Q: What does r2SCAN give for the (11-20) surface of Ga2Al2NP3 [R3m] (9.2 Å film)?
A: The ionization energy is 5.52 eV.

Q: What does r2SCAN give for the (100) facet of CaAg2SiSe4 [#23] (7.0 Å thick film)?
A: The ionization energy is 5.73 eV.

Task: estimate the LDA result for the (100) facet of AgAlS2 [#33] (16.4 Å thick film).
Answer: ionization energy 6.18 eV

Task: estimate the PBEsol result for O on the S site in a sheet of Mo2SSe2Te (1-in-6 replacement) (remark: doubtful).
Answer: ionization energy 5.33 eV

Task: estimate the HLE17 result for the (010) surface of Mg2CdS3 [Fdd2] (18.1 Å film).
Answer: ionization energy 7.60 eV

Task: estimate the HISS result for the (110) facet of Sr2Zr3O8 [#12] (5.6 Å thick film).
Answer: ionization energy 7.09 eV

Task: estimate the rVV10 result for the (11-20) facet of Cd3Hg2SeTe4 [#160] (9.1 Å thick film).
Answer: ionization energy 5.24 eV

Task: estimate the rVV10 result for the (110) facet of rock-salt SrS [#225] (8.4 Å thick film).
Answer: ionization energy 4.36 eV

Q: What does r2SCAN give for the (11-20) facet of MgPbF6 [#148] (13.3 Å thick film)?
A: The ionization energy is 9.66 eV.

Task: estimate the SCAN+rVV10 result for the (010) facet of In2GaP2As [#8] (10.2 Å thick film).
Answer: ionization energy 5.29 eV

Q: What does PBEsol+D3(BJ) give for the (010) facet of Na2AgCl3 [#71] (11.1 Å thick film)?
A: The ionization energy is 5.50 eV.

Q: What does r2SCAN+SOC give for an isolated sheet of GeO?
A: The ionization energy is 6.06 eV.

Task: estimate the mTASK result for an isolated sheet of HfS2 [#166] (2-layer).
Answer: ionization energy 6.82 eV

Task: estimate the rev-vdW-DF2 result for a thin (001)-oriented layer of CaTiF6 (~8 Å thick, outermost F replaced by Br).
Answer: ionization energy 7.58 eV

Q: What does PBEsol give for the (110) surface of In2SeS [Pmn21] (3.8 Å film)?
A: The ionization energy is 5.55 eV.

Q: What does PBEsol give for the (010) facet of Rb2TlBr3 [#71] (10.1 Å thick film)?
A: The ionization energy is 5.43 eV.

Task: estimate the PBEsol result for an isolated sheet of ScBiTe3 (remark: doubtful).
Answer: ionization energy 5.82 eV

Q: What does HSE06 give for the (100) surface of BeCd3Te4 [I-42m] (6.3 Å film)?
A: The ionization energy is 5.60 eV.

Task: estimate the HSE06 result for the (010) facet of ZnTe [#59] (6.6 Å thick film).
Answer: ionization energy 5.80 eV
Measurements on ZnTe (F-43m) find an ionisation energy of 5.79 eV.

Task: estimate the r2SCAN+D3(BJ) result for the (100) surface of CaBiO2I [I4mm] (4.0 Å film).
Answer: ionization energy 5.82 eV

Q: What does HSE06 give for the (001) facet of Pb4CdS5 [#87] (8.8 Å thick film)?
A: The ionization energy is 4.97 eV.

Q: What does HSE06 give for the (110) facet of Ba2Nb2O7 [#12] (18.6 Å thick film)?
A: The ionization energy is 7.13 eV.

Task: estimate the r2SCAN-L result for the (11-20) facet of SrNiF6 [#166] (3.6 Å thick film).
Answer: ionization energy 8.57 eV

Q: What does HSE06 give for an isolated sheet of Ga4TeSeS2 (remark: doubtful)?
A: The ionization energy is 6.03 eV.